| crystal | space group | case | method | result |
|---|---|---|---|---|
| Sc4GaS2 | Cmcm | - | r2SCAN meta-GGA | r2SCAN resistivity of a square wire of width 8 nm at 300 K, including any spin-orbit correction 73.3 μΩ·cm; electron Drude lifetime τD at T = 300 K from r2SCAN, with spin–orbit correction if any 9.0 fs; electrical resistivity due to phonon scattering at 77 K in the Ziman approximation, using r2SCAN with any correction for spin-orbit interaction 14.54 μΩ·cm; plasma frequency (r2SCAN, with any SOC correction) 2.45 eV; phonon-limited temperature coefficient of resistivity α (300 K) 0.366 % per K; resistivity anisotropy ρ_max/ρ_min (r2SCAN, with any spin-orbit correction) 3.03 |
| Ba2Cu6P5 | I4/mmm | - | r2SCAN meta-GGA | r2SCAN resistivity of a square wire of width 8 nm at 300 K, including any spin-orbit correction 32.2 μΩ·cm; electron Drude lifetime τD at T = 300 K from r2SCAN, with spin–orbit correction if any 10.5 fs; electrical resistivity due to phonon scattering at 77 K in the Ziman approximation, using r2SCAN with any correction for spin-orbit interaction 4.27 μΩ·cm; plasma frequency (r2SCAN, with any SOC correction) 4.13 eV; d ln ρe-ph/dT at T = 300 K (r2SCAN, SOC-corrected where applicable) 0.369 % per K; resistivity anisotropy ρ_max/ρ_min (r2SCAN, with any spin-orbit correction) 4.70 |
| Y5AsS4 | Immm | - | r2SCAN meta-GGA | r2SCAN resistivity of a square wire of width 8 nm at 300 K, including any spin-orbit correction 33.7 μΩ·cm; electron Drude lifetime τD at T = 300 K from r2SCAN, with spin–orbit correction if any 5.9 fs; electrical resistivity due to phonon scattering at 77 K in the Ziman approximation, using r2SCAN with any correction for spin-orbit interaction 4.37 μΩ·cm; plasma frequency (r2SCAN, with any SOC correction) 5.68 eV; d ln ρe-ph/dT at T = 300 K (r2SCAN, SOC-corrected where applicable) 0.358 % per K; resistivity anisotropy ρ_max/ρ_min 1.16 |
| Sc4InN3 | P6_3/mmc | - | r2SCAN meta-GGA | r2SCAN resistivity of a square wire of width 8 nm at 300 K, including any spin-orbit correction 21.4 μΩ·cm; electron Drude lifetime τD at T = 300 K from r2SCAN, with spin–orbit correction if any 21.2 fs; electrical resistivity due to phonon scattering at 77 K in the Ziman approximation, using r2SCAN with any correction for spin-orbit interaction 1.89 μΩ·cm; plasma frequency (r2SCAN, with any SOC correction) 3.84 eV; phonon-limited temperature coefficient of resistivity α (300 K) 0.419 % per K; resistivity anisotropy ρ_max/ρ_min (r2SCAN, with any spin-orbit correction) 20.78 |
| ZrRh2Cu | P4/mmm | - | r2SCAN meta-GGA | r2SCAN resistivity of a square wire of width 8 nm at 300 K, including any spin-orbit correction 24.6 μΩ·cm; electron Drude lifetime τD at T = 300 K from r2SCAN, with spin–orbit correction if any 13.1 fs; electron-phonon resistivity at 77 K in the Ziman approximation 3.04 μΩ·cm; plasma frequency (r2SCAN, with any SOC correction) 4.41 eV; d ln ρe-ph/dT at T = 300 K (r2SCAN, SOC-corrected where applicable) 0.359 % per K; resistivity anisotropy ρ_max/ρ_min (r2SCAN, with any spin-orbit correction) 1.48 |
| C40 niobium disilicide | P6_222 | - | r2SCAN meta-GGA | r2SCAN resistivity of a square wire of width 8 nm at 300 K, including any spin-orbit correction 34.0 μΩ·cm; electron Drude lifetime τD at T = 300 K from r2SCAN, with spin–orbit correction if any 13.2 fs; electrical resistivity due to phonon scattering at 77 K in the Ziman approximation, using r2SCAN with any correction for spin-orbit interaction 2.49 μΩ·cm; plasma frequency (r2SCAN, with any SOC correction) 3.47 eV; d ln ρe-ph/dT at T = 300 K (r2SCAN, SOC-corrected where applicable) 0.411 % per K; resistivity anisotropy ρ_max/ρ_min 1.86 |
| Na2PdH2 | I4/mmm | - | r2SCAN meta-GGA | r2SCAN resistivity of a square wire of width 8 nm at 300 K, including any spin-orbit correction 65.1 μΩ·cm; Drude relaxation time at 300 K 42.7 fs; electrical resistivity due to phonon scattering at 77 K in the Ziman approximation, using r2SCAN with any correction for spin-orbit interaction 4.94 μΩ·cm; unscreened plasma frequency ωp from the r²SCAN functional 1.70 eV; d ln ρe-ph/dT at T = 300 K (r2SCAN, SOC-corrected where applicable) 0.491 % per K; resistivity anisotropy ρ_max/ρ_min (r2SCAN, with any spin-orbit correction) 13.68 |
| Zr3Tc2Pd | P4/mmm | - | r2SCAN meta-GGA | r2SCAN resistivity of a square wire of width 8 nm at 300 K, including any spin-orbit correction 21.6 μΩ·cm; electron Drude lifetime τD at T = 300 K from r2SCAN, with spin–orbit correction if any 25.2 fs; electrical resistivity due to phonon scattering at 77 K in the Ziman approximation, using r2SCAN with any correction for spin-orbit interaction 1.46 μΩ·cm; plasma frequency (r2SCAN, with any SOC correction) 4.35 eV; phonon-limited temperature coefficient of resistivity α (300 K) 0.366 % per K; resistivity anisotropy ρ_max/ρ_min (r2SCAN, with any spin-orbit correction) 1.38 |
| Ca2Cu2Ga | Immm | - | r2SCAN meta-GGA | r2SCAN resistivity of a square wire of width 8 nm at 300 K, including any spin-orbit correction 16.7 μΩ·cm; electron Drude lifetime τD at T = 300 K from r2SCAN, with spin–orbit correction if any 12.7 fs; electrical resistivity due to phonon scattering at 77 K in the Ziman approximation, using r2SCAN with any correction for spin-orbit interaction 3.49 μΩ·cm; plasma frequency (r2SCAN, with any SOC correction) 4.46 eV; d ln ρe-ph/dT at T = 300 K (r2SCAN, SOC-corrected where applicable) 0.352 % per K; resistivity anisotropy ρ_max/ρ_min 4.43 |
| V3B4 | Immm | - | r2SCAN meta-GGA | r2SCAN resistivity of a square wire of width 8 nm at 300 K, including any spin-orbit correction 18.4 μΩ·cm; electron Drude lifetime τD at T = 300 K from r2SCAN, with spin–orbit correction if any 19.5 fs; electrical resistivity due to phonon scattering at 77 K in the Ziman approximation, using r2SCAN with any correction for spin-orbit interaction 0.37 μΩ·cm; plasma frequency (r2SCAN, with any SOC correction) 4.97 eV; d ln ρe-ph/dT at T = 300 K (r2SCAN, SOC-corrected where applicable) 0.493 % per K; resistivity anisotropy ρ_max/ρ_min 1.31 |
| Ti2MoIn | Fm-3m | spin-orbit: if heavy | r2SCAN meta-GGA | r2SCAN resistivity of a square wire of width 8 nm at 300 K, including any spin-orbit correction 48.7 μΩ·cm |
| ScRu2Al | P4/mmm | - | r2SCAN meta-GGA | r2SCAN resistivity of a square wire of width 8 nm at 300 K, including any spin-orbit correction 15.2 μΩ·cm; electron Drude lifetime τD at T = 300 K from r2SCAN, with spin–orbit correction if any 9.8 fs; electrical resistivity due to phonon scattering at 77 K in the Ziman approximation, using r2SCAN with any correction for spin-orbit interaction 1.96 μΩ·cm; plasma frequency (r2SCAN, with any SOC correction) 6.18 eV; d ln ρe-ph/dT at T = 300 K (r2SCAN, SOC-corrected where applicable) 0.366 % per K; resistivity anisotropy ρ_max/ρ_min (r2SCAN, with any spin-orbit correction) 1.14 |
| DyNi3Be2 | P6/mmm | spin-orbit: if heavy | r2SCAN meta-GGA | r2SCAN resistivity of a square wire of width 8 nm at 300 K, including any spin-orbit correction 10.0 μΩ·cm |
| Ba2In7Ge | P-4m2 | - | r2SCAN meta-GGA | r2SCAN resistivity of a square wire of width 8 nm at 300 K, including any spin-orbit correction 42.5 μΩ·cm; electron Drude lifetime τD at T = 300 K from r2SCAN, with spin–orbit correction if any 9.6 fs; electrical resistivity due to phonon scattering at 77 K in the Ziman approximation, using r2SCAN with any correction for spin-orbit interaction 7.26 μΩ·cm; plasma frequency (r2SCAN, with any SOC correction) 3.99 eV; d ln ρe-ph/dT at T = 300 K (r2SCAN, SOC-corrected where applicable) 0.340 % per K; resistivity anisotropy ρ_max/ρ_min (r2SCAN, with any spin-orbit correction) 7.21 |
| ZrAs | Fm-3m | - | r2SCAN meta-GGA | r2SCAN resistivity of a square wire of width 8 nm at 300 K, including any spin-orbit correction 48.1 μΩ·cm; electron Drude lifetime τD at T = 300 K from r2SCAN, with spin–orbit correction if any 3.2 fs; electrical resistivity due to phonon scattering at 77 K in the Ziman approximation, using r2SCAN with any correction for spin-orbit interaction 8.13 μΩ·cm; plasma frequency (r2SCAN, with any SOC correction) 6.12 eV; d ln ρe-ph/dT at T = 300 K (r2SCAN, SOC-corrected where applicable) 0.348 % per K; resistivity anisotropy ρ_max/ρ_min (r2SCAN, with any spin-orbit correction) 1.00 |
| Pd5Ag4 | I4/mmm | - | r2SCAN meta-GGA | r2SCAN resistivity of a square wire of width 8 nm at 300 K, including any spin-orbit correction 15.1 μΩ·cm; electron Drude lifetime τD at T = 300 K from r2SCAN, with spin–orbit correction if any 37.5 fs; electrical resistivity due to phonon scattering at 77 K in the Ziman approximation, using r2SCAN with any correction for spin-orbit interaction 0.69 μΩ·cm; plasma frequency (r2SCAN, with any SOC correction) 5.81 eV; d ln ρe-ph/dT at T = 300 K (r2SCAN, SOC-corrected where applicable) 0.352 % per K; resistivity anisotropy ρ_max/ρ_min (r2SCAN, with any spin-orbit correction) 1.33 |
| Sr2PdIn3 | Cm | - | r2SCAN meta-GGA | r2SCAN resistivity of a square wire of width 8 nm at 300 K, including any spin-orbit correction 44.6 μΩ·cm; electron Drude lifetime τD at T = 300 K from r2SCAN, with spin–orbit correction if any 15.4 fs; electrical resistivity due to phonon scattering at 77 K in the Ziman approximation, using r2SCAN with any correction for spin-orbit interaction 6.49 μΩ·cm; plasma frequency (r2SCAN, with any SOC correction) 3.24 eV; d ln ρe-ph/dT at T = 300 K (r2SCAN, SOC-corrected where applicable) 0.342 % per K; resistivity anisotropy ρ_max/ρ_min 2.91 |
| AlZr3N2 | P63/mmc | - | r2SCAN meta-GGA | r2SCAN resistivity of a square wire of width 8 nm at 300 K, including any spin-orbit correction 83.6 μΩ·cm; electron Drude lifetime τD at T = 300 K from r2SCAN, with spin–orbit correction if any 10.3 fs; electrical resistivity due to phonon scattering at 77 K in the Ziman approximation, using r2SCAN with any correction for spin-orbit interaction 6.22 μΩ·cm; plasma frequency (r2SCAN, with any SOC correction) 2.72 eV; d ln ρe-ph/dT at T = 300 K (r2SCAN, SOC-corrected where applicable) 0.419 % per K; resistivity anisotropy ρ_max/ρ_min (r2SCAN, with any spin-orbit correction) 1.14 |
| Mn5Si3-type Zr5Si3 | - | - | r2SCAN meta-GGA | r2SCAN resistivity of a square wire of width 8 nm at 300 K, including any spin-orbit correction 34.0 μΩ·cm; Drude relaxation time at 300 K 16.2 fs; electrical resistivity due to phonon scattering at 77 K in the Ziman approximation, using r2SCAN with any correction for spin-orbit interaction 5.12 μΩ·cm; unscreened plasma frequency ωp from the r²SCAN functional 2.80 eV; d ln ρe-ph/dT at T = 300 K (r2SCAN, SOC-corrected where applicable) 0.374 % per K; resistivity anisotropy ρ_max/ρ_min (r2SCAN, with any spin-orbit correction) 2.03 |
| rock-salt VC | Fm-3m | - | r2SCAN meta-GGA | r2SCAN resistivity of a square wire of width 8 nm at 300 K, including any spin-orbit correction 39.7 μΩ·cm; electron Drude lifetime τD at T = 300 K from r2SCAN, with spin–orbit correction if any 3.6 fs; electrical resistivity due to phonon scattering at 77 K in the Ziman approximation, using r2SCAN with any correction for spin-orbit interaction 3.63 μΩ·cm; plasma frequency (r2SCAN, with any SOC correction) 6.29 eV; phonon-limited temperature coefficient of resistivity α (300 K) 0.406 % per K; resistivity anisotropy ρ_max/ρ_min (r2SCAN, with any spin-orbit correction) 1.00 |
| lanthanum monogermanide | Pnma | spin-orbit: if heavy | r2SCAN meta-GGA | r2SCAN resistivity of a square wire of width 8 nm at 300 K, including any spin-orbit correction 63.1 μΩ·cm |
| Ti3Nb2C4 | C2/m | - | r2SCAN meta-GGA | r2SCAN resistivity of a square wire of width 8 nm at 300 K, including any spin-orbit correction 38.1 μΩ·cm; electron Drude lifetime τD at T = 300 K from r2SCAN, with spin–orbit correction if any 16.0 fs; electrical resistivity due to phonon scattering at 77 K in the Ziman approximation, using r2SCAN with any correction for spin-orbit interaction 2.23 μΩ·cm; plasma frequency (r2SCAN, with any SOC correction) 3.19 eV; d ln ρe-ph/dT at T = 300 K (r2SCAN, SOC-corrected where applicable) 0.469 % per K; resistivity anisotropy ρ_max/ρ_min (r2SCAN, with any spin-orbit correction) 1.82 |
| CaLaZn10 | P6/mmm | spin-orbit: if heavy | r2SCAN meta-GGA | r2SCAN resistivity of a square wire of width 8 nm at 300 K, including any spin-orbit correction 22.8 μΩ·cm |
| Ti3C2N | Immm | - | r2SCAN meta-GGA | r2SCAN resistivity of a square wire of width 8 nm at 300 K, including any spin-orbit correction 18.8 μΩ·cm; electron Drude lifetime τD at T = 300 K from r2SCAN, with spin–orbit correction if any 12.7 fs; electrical resistivity due to phonon scattering at 77 K in the Ziman approximation, using r2SCAN with any correction for spin-orbit interaction 0.57 μΩ·cm; plasma frequency (r2SCAN, with any SOC correction) 5.40 eV; d ln ρe-ph/dT at T = 300 K (r2SCAN, SOC-corrected where applicable) 0.518 % per K; resistivity anisotropy ρ_max/ρ_min (r2SCAN, with any spin-orbit correction) 1.17 |